Calculations on the band of the antisymmetric Si-C stretch of C bonded to four Si (mixed with the rock of SiH3 bonded to Si; rock of SiH2 bonded to C and Si; the lower in wavenumber of 2 such; one mode per cell) at the reacting site after the step Si2H6(g) → Si2H5* + H* (at the two atoms of one dimer (bare Si and bare C)) on pristine Si(001)(2×1) (2.4 nm² cell) with r²SCAN+rVV10 (remark: the product may have lower forms; less sure, as it couples to atoms that were held) yield a proportion of the band due to the named motion of 26 %.